Calculated properties

a free-standing (001) film of 6 cation layers cut from anatase (I41/amd) TiO2, 2×2 cell, with 2 × (O added as a peroxide) on each face per 57 Å² cell; r2SCAN+rVV10 (remark: not checked against measurements); mean bond length in cation layer 1 (counted from the surface, mean of both faces) 1.904 Å; mean bond length in cation layer 2 (counted from the surface, mean of both faces) 1.942 Å; mean bond length in cation layer 3 (counted from the surface, mean of both faces) 1.945 Å
F-for-O substitution in a monoclinic HfO2(010) stack with TiN(001) electrodes on both sides, in monoclinic HfO2, 4.4 Å from the outermost electrode layer at interface 1, site with 3 Hf nearest neighbours, areal density 9.4×10¹³ cm⁻²; HSE06 hybrid DFT (remark: one site in one model; includes another atom's leaving its site; includes a wider rearrangement of the stack; not checked against measurements); formation energy at the electrode's Fermi level (against F2 molecules and O2 molecules) -1.93 eV
(10-10) surface of AlN with one NH2 group bonded to each outermost aluminum and one hydrogen atom to each outermost nitrogen, band of the rock of NH2 bonded to Al (3 modes per cell) at the reacting site after the step N-H* + MoO2Cl2 → N-MoO2Cl* + HCl, cell area 0.9 nm²; DFT (PBEsol) (remark: not checked against measurements; the product may have lower forms; less sure, as it couples to atoms that were held); infrared intensity (per cell, field normal to the surface) 1.8 km/mol
isolated Se⁰–Kr⁰ atom pair, vs. E_cm, classical scattering on the repulsive part of V(r), lowest state found; scalar-relativistic Hartree-Fock (remark: not checked against measurements); momentum-transfer cross section (at 100 eV) 4.61 Å²; momentum-transfer cross section (at 300 eV) 2.76 Å²; momentum-transfer cross section (at 1000 eV) 1.46 Å²; momentum-transfer cross section (at 3000 eV) 0.764 Å²
half-Heusler MgPtSb; r2SCAN + Boltzmann transport (remark: this method missed its lab check); phonon-limited resistivity at 295 K 11.6 μΩ cm; phonon-limited resistivity at 373 K 14.8 μΩ cm; phonon-limited resistivity at 673 K 26.8 μΩ cm
Mo(110) with 0.9×10¹⁴ F/cm² on its terrace, etch step *MoF3 + *F → MoF4(g) (the Mo is an adatom, and takes F from the terrace), 1.12 nm² surface cell; RPBE//r2SCAN+rVV10 (remark: not checked against measurements; the open-shell product is less sure; the path was followed in a higher electronic state); desorption energy of the gaseous product 2.39 eV
amorphous SiO2 with 4.1×10¹⁴ OH/cm², reaction [C4H7O2]* + Ru(tmm)(CO)3 → [C4H7O2]Ru(tmm)(CO)2* + CO (Ru(tmm)(CO)3 = tricarbonyl(trimethylenemethane)ruthenium) at a full inhibitor layer of butanoic acid (bound by nPrCOOH + OH* → C4H7O2* + H2O; 3.4 per nm²), at a gas pressure of 10 Pa, in a 1.45 nm² simulation cell; transition-state theory on rev-vdW-DF2//r2SCAN+rVV10 (remark: not checked against measurements; an unconfirmed saddle; one patch of a glass that a learned potential made; the slab has a lower form; with estimated vibrations); log10 of the net rate per site in s⁻¹, ignoring competing reactions (150 °C) -18.8; log10 of the net rate per site in s⁻¹, ignoring competing reactions (250 °C) -15.6; log10 of the net rate per site in s⁻¹, ignoring competing reactions (350 °C) -13.3
Si-H bond breaking in SiHF2-H (etchant: HF, solvent: water), associative pathway, 3 additional explicit waters, etchant concentration 1 mol/L; LC-ωPBE-D3(BJ)/SMD//B3LYP-D4 (remark: this method missed its lab check); Gibbs energy barrier at 25 °C (largest rise from the reactants or any minimum reached first) 59.4 kJ/mol; log10 of the Eyring rate per bond in s⁻¹ (25 °C, 1 mol/L of etchant) 2.4
O at an interstitial site in a-InGaZnO4, at a site where it rests at charge 0 as a peroxide ion, with O bonded to Ga at 2.00 Å, Zn at 2.28 Å, and O bonded to Ga at 1.93 Å, Zn at 2.14 Å, In at 2.43 Å; HSE06 hybrid DFT (remark: a learned potential made the glass; not checked against measurements, and a related check on crystals missed; the RPA puts such levels lower in energy; one site in one model; includes a lasting rearrangement of the glass); transition level below conduction band (0/-2) 0.83 eV
single Mo adatom on monolayer MoS2 under 3% of biaxial tension; transition-state theory on r2SCAN+rVV10 (remark: this method missed its lab check on barriers; assumes that the spin changes freely along the path); rate per path of hopping in the easiest direction (25 °C) 3.7e-14 s⁻¹; rate per path of hopping in the easiest direction (100 °C) 1.1e-08 s⁻¹; rate per path of hopping in the easiest direction (250 °C) 0.018 s⁻¹; rate per path of hopping in the easiest direction (400 °C) 52 s⁻¹
Si (elemental silicon), tin at a substitutional site next to sulfur at a substitutional site (Sn_Si–S_Si), spin-polarized, total moment 1 μB at charge state +1 and 0 μB at charge state 0; r2SCAN meta-GGA (remark: such energies were too low in their lab check); vertical emission energy if radiative (electron capture at charge +1) 0.13 eV; vertical photoionization energy (electron release from charge 0) 0.16 eV; vertical emission energy if radiative (hole capture at charge 0) 0.62 eV; vertical photoionization energy (hole release from charge +1) 0.64 eV
polar orthorhombic ZrO2 whose cation sites are 12.5% Al and 6.25% Ge, with 3.12% of the O sites vacant to compensate, mechanically free, single Zr26Al4Ge2O62 SQS, monodomain, long axis as 1, polarization as 3, sign of P taken from the fluorite reference; r2SCAN+rVV10 (remark: not checked against measurements; the polar phase is strongly distorted); piezoelectric constant d33,f of a clamped film (along c) -8.37 pm/V
dissociation of adsorbed SiH3Cl into adsorbed SiH3 and adsorbed Cl on the Si-terminated (021) surface of C49-TiSi2 (indexed with a < c < b); rev-vdW-DF2 (remark: not checked against measurements); reaction energy (each species adsorbed separately) -1.29 eV
(0001)-oriented wurtzite AlN between short-circuited silicon-terminated CoSi2(111) electrodes, abrupt single-domain model, 8 cation planes across the film, CoSi2 (Fm-3m fluorite) lattice-matched to the film by strain; PBEsol on r2SCAN+rVV10 geometries (remark: the same calculation in HSE06 missed its lab check; an electrode reconstructed); electron barrier (interface that the polarization points away from) 1.53 eV; electron barrier (interface that the polarization points toward) 1.96 eV; hole barrier (interface that the polarization points away from) 2.71 eV; hole barrier (interface that the polarization points toward) 2.27 eV
H2(ads) on CH2CHCH2-precovered Rh(111) with a CH2CHCH2 areal density of 3.0 × 10^14 cm⁻², surface cell area 1.01 nm²; rev-vdW-DF2 (remark: an adsorbed state may be short-lived; it may split as it lands); shortest bond from adsorbate H to surface Rh 1.67 Å; H-H bond length within the adsorbate 0.94 Å
WSi2 (tungsten silicide), step along [3-31] on the (110) surface, C11b structure, unreconstructed, one layer high, from the vicinal (3 2 -3) surface with terraces 5.7 Å wide; LDA on rescaled PBEsol geometries (remark: the same calculation in r2SCAN+rVV10 missed its lab check); step formation energy per period 1181 meV; step formation energy per length 151.2 meV/Å
a-InZnO (In:Zn = 1:1), In atom (bonded to 5 O; 3.97 Å from the defect) at an O vacancy holding two H (charge +2; as one H on metal and a hydroxyl; the missing O was bonded to 4 In; nearest metals In at 1.9 Å, In at 2.2 Å, In at 2.3 Å, In at 2.3 Å and Zn at 3.5 Å); r2SCAN meta-GGA (remark: not checked against measurements; a learned potential made the glass; without the cell's charged background, about 0.2 eV higher per unit of positive charge; with the core hole its sign may differ); initial-state In 1s binding-energy shift (relative to its element's mean in the defect-free film) -0.04 eV; initial-state In 1s binding-energy shift (relative to the same atom without the defect) -0.11 eV
surface reaction WH2* + H* ⟶ WH* + H2* on the W(110) slab; optB88-vdW//rev-vdW-DF2 (remark: this method puts whole depositions too far uphill); reaction energy (each species adsorbed separately) 1.28 eV
one Ne atom on free-standing monolayer h-BN with a four-atom hole (one N and its three neighbours) whose 6 rim atoms each carry one H; RPBE-D3(0) on r2SCAN+rVV10 geometries (remark: r2SCAN+rVV10 missed its lab check on the few such cases measured; partly strain, at r2SCAN+rVV10's lattice constant); energy relative to the free gas (at the transition state for passing through) 0.59 eV; barrier to pass through the sheet from its physisorption well 0.64 eV
aqueous cleavage of the Si-H bond of Si(BH3⁻)(SiH3)(OH)-H (a cluster model of silicon with boron) by HF, associative pathway, 3 additional explicit waters, etchant concentration 1 mol/L; DLPNO-CCSD(T)/CBS//B3LYP-D4 plus ωB97M-V/SMD solvation (remark: this method missed its lab check; the change with temperature is unreliable); log10 of the Eyring rate per bond in s⁻¹ (80 °C, 1 mol/L of etchant) -6.8
Mg-doped m-Hf0.5Zr0.5O2 (P21/c), 6.25 cat% Mg, with 3.12% compensating O vacancies, ε_xx = ε_yy = 0% referred to the polar phase's (111) plane, this phase's own lowest-energy orientation, one SQS realization, Hf15Zr15Mg2O62; DFT (PBEsol) (remark: not checked against measurements; the monoclinic phase is strongly distorted); mean static permittivity (at fixed strain) 26.0; static permittivity normal to the film (at fixed strain, with its long axis at about 55° to the film's normal, its twofold axis at about 55° to the film's normal and the normal within its acute angle) 23.7; mean optical permittivity 4.99; lowest principal static permittivity (at fixed strain) 17.9; middle principal static permittivity (at fixed strain) 24.4; highest principal static permittivity (at fixed strain) 35.6
hydroxylated monoclinic HfO2(-111), with 2.3 terminal OH and 2.3 bridging OH per nm², band of the skeletal bend at Mo bonded to five C and O (mixed with the skeletal bend at O bonded to C and Hf; the highest in wavenumber of 3 such; one mode per cell) at the reacting site after the step Mo(CO)6 → Mo(CO)5* + CO, 1.3 nm² cell; DFT (PBEsol) (remark: not checked against measurements; the product may have lower forms); infrared intensity (per cell, field normal to the surface) 36 km/mol
H-terminated Si(110) except at the reaction site, reaction GeCl2(g) → GeCl2* (addition to dangling bonds; the Ge atom bridges the two sites) at two bonded surface atoms (bare Ge and bare Ge), 1.25 nm² surface cell; transition-state theory on HSE06-D3(BJ)//r2SCAN+rVV10 with a ωB97M-V cluster correction (remark: r2SCAN+rVV10 missed its lab check on barriers; a barrierless path may exist); log10 of the rate constant of crossing the barrier in s⁻¹ (from the adsorbed state, 1000 °C) 11.5
one Au atom on free-standing monolayer 1H-MoS2 with Nb in place of one Mo, where it lands, in a periodic sheet of 81 atoms; HSE06+rVV10 on r2SCAN+rVV10 geometries; highest filled level relative to the vacuum (on the atom's side) -5.92 eV; lowest empty level relative to the vacuum (on the atom's side) -4.68 eV
wurtzite ZnO (space group P63mc), vacancy of Zn, net spin 3 μB at charge +1 and 2 μB at charge 0; HSE06 + one-dimensional multiphonon theory (remark: depends on where the coupling is taken; such values missed their lab check badly, and real capture can be far faster); direct multiphonon capture cross-section at 300 K (hole capture at charge 0) 3.7e-15 cm²; direct multiphonon capture cross-section at 150 K (hole capture at charge 0) 4.9e-15 cm²; direct multiphonon capture cross-section at 450 K (hole capture at charge 0) 3.2e-15 cm²; direct multiphonon capture coefficient at 300 K (hole capture at charge 0) 3.3e-08 cm³/s; activation energy of the capture cross-section near 300 K (hole capture at charge 0) -0.01 eV
*CH3C(CH)C(CH)CH3 → *CH3C(C)C(CH)CH3 + *H over Ru(10-11); harmonic transition-state theory on optB88-vdW//rev-vdW-DF2 (remark: the same calculation in rev-vdW-DF2 missed its lab check on barriers); log10 of the forward rate constant in s⁻¹ (200 °C) 10.7; log10 of the forward rate constant in s⁻¹ (300 °C) 11.1; log10 of the forward rate constant in s⁻¹ (400 °C) 11.5; log10 of the backward rate constant in s⁻¹ (300 °C, per site at unit coverages) 5.1
H-covered GaP(001)-2×2, reaction Mg(C5H5)2(g) + H* → MgC5H5* + C5H6(g) (exchange with a surface group; the molecule's C atom bonds to the surface group's H atom, and the rest of the molecule stays on the surface) at a surface P atom, one H on each dimer, 1.18 nm² cell; transition-state theory on rev-vdW-DF2//r2SCAN+rVV10 (remark: not checked against measurements); log10 of the rate constant of crossing the barrier in s⁻¹ (from the adsorbed state, 400 °C) 6.1; log10 of the rate constant of crossing the barrier in s⁻¹ (from the adsorbed state, 550 °C) 7.4; log10 of the rate constant of crossing the barrier in s⁻¹ (from the adsorbed state, 700 °C) 8.2
polar dissociation of an isolated WH5 molecule to WH4⁺ and H⁻ by electron impact; CCSD(T)//ωB97X-D3(BJ) (remark: not checked against measurements); thermochemical threshold energy at 0 K 10.55 eV
YNiC2 (space group Amm2, No. 38), r2SCAN-optimized geometry with lattice parameters a < b < c; DFT (PBEsol) (remark: the lattice has imaginary phonons at 295 K in one or more functionals); ballistic conductance per area (across the (001) plane) 0.215 ×10¹⁵ S/m²; ballistic conductance per area (across the (100) plane) 0.573 ×10¹⁵ S/m²; ballistic conductance per area (across the (010) plane) 0.278 ×10¹⁵ S/m²; ballistic conductance per area (across the (110) plane) 0.457 ×10¹⁵ S/m²; ballistic conductance per area (across the (101) plane) 0.498 ×10¹⁵ S/m²; ballistic conductance per area (across the (011) plane) 0.256 ×10¹⁵ S/m²
gas-phase reaction GeMe3(tBu) → GeMe3 + tBu; r2SCAN-D4//PBE0-D3(BJ); bond dissociation enthalpy at 298 K 266.3 kJ/mol
dissociation of adsorbed CH3O into adsorbed HCHO and an adsorbed H atom on Si-terminated MnP-type RhSi(011) (axes b < a < c); r2SCAN+rVV10//rev-vdW-DF2 (remark: not checked against measurements); reaction energy (each species adsorbed separately) 0.57 eV
gaseous SiF4(NHMe2); PBE0-D3(BJ); Si-F distance (centre to ligand) 1.601 Å; Si-N distance (centre to ligand) 2.066 Å; intrinsic atomic orbital charge on the central Si 2.02 e; Bader charge on the central Si 3.33 e